- Fe (Fm-3m, No. 225): DFT-PBE (remark: doubtful) C44 245.6 GPa, ν_VRH 0.244, longitudinal wave speed c_L in a polycrystal 7.581 km/s, isotropic aggregate V_S 4.411 km/s, θ_D^el 669.3 K [experimental value: Fe (Im-3m): Poisson's ratio 0.293 (293 K, soft), longitudinal speed of sound 5900 m/s (typical value), transverse speed of sound 3224 m/s, or 3.224 km/s (293 K, soft iron); Fe (α, Im-3m): Debye temperature 470 K (bulk)]